DFT results

Q: What does DFT-r2SCAN give for monoclinic P21/c Hf0.25Zr0.75O2 doped with 6.25% Ti on the cation sites (stress-free, one quasi-random Zr23Hf7Ti2O64 cell)?
A: The mean static permittivity (at fixed strain) is 20.8, the lowest principal static permittivity (at fixed strain) is 16.7, the middle principal static permittivity (at fixed strain) is 21.7 and the highest principal static permittivity (at fixed strain) is 24.1.

Task: estimate the DFT-r2SCAN result for monoclinic (P21/c) HfO2 with Ba on 6.25% of the cation sites and Nb on 12.5% of the cation sites (stress-free, one quasi-random Hf26Nb4Ba2O64 cell).
Answer: mean static permittivity (at fixed strain) 20.9, lowest principal static permittivity (at fixed strain) 16.7, middle principal static permittivity (at fixed strain) 21.6 and highest principal static permittivity (at fixed strain) 24.5

Q: What does DFT-PBEsol give for a (001)-oriented anatase TiO2/HfO2 superlattice (5 and 1 cation planes in turn, stress-free, space group C2, the ideal anatase cell's axes a ≤ b, single domain at 0 K and fixed strain) (remark: the same calculation in r2SCAN+rVV10 missed its lab check; functionals disagree on whether it's polar; the cell is polar, so this may be a frozen ferroelectric's response; its symmetry isn't settled)?
A: The mean static permittivity is 62.6, the static permittivity normal to the layers is 25.2, the static permittivity along a is 81.2, the static permittivity along b is 81.2 and the static permittivity along c is 25.2.

Q: What does DFT-PBEsol give for a (110) superlattice of rock-salt MgO and ZnO (2 and 2 cation planes in turn, stress-free, space group Pmmn, pseudocubic axes a ≤ b, single domain at 0 K and fixed strain) (remark: not checked against measurements; r2SCAN+rVV10 misses the rise in permittivity seen in real (Be,Mg)O films)?
A: The mean static permittivity is 16.3, the static permittivity normal to the layers is 14.9, the static permittivity along a is 16.5, the static permittivity along b is 16.5 and the static permittivity along c is 16.0.